DFT results

crystal & case & method & remark & result \\
\hline
methylated amorphous SiO2 (a model of SiOCH), with 2.8 Si-CH3 and 1.4 OH per nm², carrying the product of O-H* + Ru(PhEt)(Et-chd) → O-Ru(PhEt)(Et-chd·H)* & reaction Ru(PhEt)(Et-chd·H)* + H2 → RuH(PhEt)(Et-chd·H)* + H* (with that H on an atom that held the fragment), 1.45 nm² cell & r2SCAN+rVV10 & a product has no bond to the surface, and might desorb; one patch of a glass that a learned potential made; other bonds change too; the slab may have a lower form & newly formed H-O bond length in the product 0.98 Å; newly formed Ru-H bond length in the product 1.59 Å \\
amorphous HfO2 with 6.7 OH/nm² & reaction O-H* + benzaldehyde → O-(benzaldehyde·H)*, 1.19 nm² cell & r2SCAN+rVV10 & one patch of a glass that a learned potential made & newly formed H-O bond length in the product 0.97 Å; newly formed C-O bond length in the product 1.36 Å \\
amorphous WO3 with 4.1 OH per nm² (a model of tungsten's native oxide), carrying the product of O-H* + MoO2Cl2 → O-MoO2Cl* + HCl & reaction MoO2Cl* + H2 → (MoO2Cl·H2)* (with its H-H bond parted), 1.46 nm² cell & r2SCAN+rVV10 & one patch of a glass that a learned potential made; the path was followed in a higher electronic state; the precursor's own reaction is doubtful & length of the new H-O bond in the product (shorter of two) 0.96 Å; length of the new H-O bond in the product (longer of two) 0.97 Å \\
amorphous MoO3 with 4.1 OH per nm² (a model of molybdenum's native oxide) & reaction aniline → NHPh* + H* (by N-H scission), 1.46 nm² cell & r2SCAN+rVV10 & one patch of a glass that a learned potential made & newly formed H-O bond length in the product 0.98 Å; newly formed N-Mo bond length in the product 1.95 Å \\
amorphous TiO2 with 4.1 OH/nm² & reaction C4H9S* → C4H8 + S* + H* at a full inhibitor layer of butanethiol (bound by BuSH + OH* → C4H9S* + H2O; 2.7 per nm²), 1.46 nm² cell & r2SCAN+rVV10 & one patch of a glass that a learned potential made; other bonds change too & newly formed H-O bond length in the product 0.97 Å \\